Simulation summary

InAl2P3 (Cm), Hf substituting for In (site 2 of 2), 1 in 6 by MACE-MPA-0 (machine-learned potential) => energy of substitution -0.32 eV
rock-salt ZnO, Cr_Zn defect, substitution level 1/16 by DFT-PBE => energy of substitution -0.13 eV
BiCuOTe (P4/nmm, No. 129), P_Te defect, substitution level 1/8 by SCAN (remark: doubtful: it includes the strain energy of another functional's geometry) => energy of substitution 0.47 eV
ordered MoS₀.₅Se₁.₅ (P3m1, No. 156), W_Mo defect (next to 6 Se), substitution level 1/8 by PBE+D3(BJ) => energy of substitution 0.36 eV
Cd₃Nb₂P₄ (P4̄3m, No. 215), Mg_Cd defect, substitution level 1/12 by DFT-PBEsol => energy of substitution -0.82 eV
ordered Si₀.₅Sn₀.₅ (P1, No. 1), B_Si defect (site 4 of 4), substitution level 1/16 by DFT-PBE (remark: doubtful: it includes the strain energy of another functional's geometry) => energy of substitution 0.93 eV
GaIn₂N₃ (P3m1, No. 156), Cd_In defect (site 4 of 4), substitution level 1/12 by DFT-r2SCAN (remark: doubtful: it includes the strain energy of another functional's geometry) => energy of substitution 2.41 eV
Ta₂YLaO₈ (P2, No. 3), W_Ta defect (site 1 of 2), substitution level 1/4 by DFT-r2SCAN (remark: doubtful: it includes the strain energy of another functional's geometry) => energy of substitution 3.88 eV
ZrHfCN (P3m1, No. 156), Mo_Hf defect, substitution level 1/9 by DFT-PBE (remark: doubtful: it includes the strain energy of another functional's geometry) => energy of substitution 2.02 eV
NiCoTiSi₃ (R3m, No. 160), vanadium incorporated on the titanium sublattice, ε_biaxial = -1%, strain plane (0001) in the ordered-cell basis, doping level 1/4 by DFT-PBE => energy of substitution 0.28 eV
WGeSi (I4mm), Al substituting for Si, 1 in 9 by DFT-r2SCAN (remark: doubtful: it includes the strain energy of another functional's geometry) => energy of substitution -0.23 eV
HfMo2 (Fd-3m), Re substituting for Mo, 1 in 16 by PET-OMat-S (machine-learned potential) => energy of substitution -0.50 eV
Ga₂YN₃ (P3m1, No. 156), Mn_Ga defect (site 2 of 2), substitution level 1/8 by DFT-r2SCAN => energy of substitution 0.87 eV
Si2GeSn (P-4m2), Bi substituting for Sn, under +0.75% of biaxial strain in the (001) plane, 1 in 8 by MACE-MPA-0 (machine-learned potential) => energy of substitution 0.70 eV
HgSe (R3m, No. 160), P_Se defect, doped at 1 in 16, biaxially strained by -1.2% in the (111) plane by DFT-PBEsol => energy of substitution 0.97 eV
SnHfO₄ (Pmn2₁, No. 31), Bi_Sn defect, substitution level 1/4 by DFT-r2SCAN (remark: doubtful: it includes the strain energy of another functional's geometry) => energy of substitution 3.27 eV
fcc Co, Pt_Co defect, substitution level 1/27 by SevenNet-l3i5 (machine-learned potential) => energy of substitution -0.24 eV
TiNbAl6 (P4/mmm), Sn substituting for Al (next to 8 Al and 4 Nb), 1 in 24 by rev-vdW-DF2 (remark: doubtful: it includes the strain energy of another functional's geometry) => energy of substitution 1.08 eV
Sn3Ge5 (R3), Si substituting for Ge (next to 4 Ge), 1 in 20 by SevenNet-0 (machine-learned potential) => energy of substitution 0.17 eV
B₂NP (P3m1, No. 156), Ge_P defect, substitution level 1/9 by DFT-PBE => energy of substitution 2.37 eV
Al₆Cu₅Ir (Pmmm, No. 47), Au_Cu defect (next to 8 Al, 5 Cu and 1 Ir), substitution level 1/10 by r²SCAN+rVV10 (remark: doubtful: it includes the strain energy of another functional's geometry) => energy of substitution 0.07 eV
Hf2TiVO8 (Pm), In substituting for Hf (site 1 of 2), 1 in 4 by r²SCAN+rVV10 (remark: doubtful: it includes the strain energy of another functional's geometry) => energy of substitution 5.77 eV
MoSeTe (P6̄m2, No. 187), vanadium incorporated on the molybdenum sublattice (next to 6 Se), substitution level 1/8 by PET-OMAD-S (machine-learned potential) (remark: doubtful: it includes the strain energy of another functional's geometry) => energy of substitution -0.42 eV
AlKGeO₄ (P31c, No. 159), vanadium incorporated on the germanium sublattice, substitution level 1/6 by DFT (LDA) (remark: doubtful: it includes the strain energy of another functional's geometry) => energy of substitution -1.08 eV
Al₆Ni₂IrRu₃ (P4mm, No. 99), Zn_Ni defect (site 2 of 2), substitution level 1/4 by DFT-PBE (remark: doubtful: it includes the strain energy of another functional's geometry) => energy of substitution 1.15 eV
Al₂CS (R3m, No. 160), As_C defect, ε_biaxial = -2%, strain plane (0001) in the ordered-cell basis, doping level 1/7 by PET-OMat-S (machine-learned potential) => energy of substitution 0.33 eV
CdCu₂SiSe₄ (I4̄, No. 82), Bi_Cd defect, substitution level 1/4 by PBE+D3 (remark: doubtful: it includes the strain energy of another functional's geometry) => energy of substitution 2.26 eV
Sr2GaTaO6 (I4/m), F substituting for O (4-fold site), 1 in 18 by SevenNet-l3i5 (machine-learned potential) => energy of substitution 0.30 eV
ordered In₀.₇₅Ga₀.₂₅Se (P3m1, No. 156), Sb_Se defect (site 2 of 4), substitution level 1/16 by MACE-MPA-0+D3(BJ) (machine-learned potential) => energy of substitution 1.65 eV
trirutile-type Ta₂MgO₆, Nb_Ta defect, substitution level 1/8 by DFT-PBE => energy of substitution 0.63 eV
rutile NiF₂, Se_F defect, doped at 1 in 16, biaxially strained by -0.8% in the (001) plane by DFT-PBEsol => energy of substitution 4.32 eV
BaCaF4 (R-3m), Na substituting for Ba, 1 in 4 by DFT-PBE => energy of substitution 6.13 eV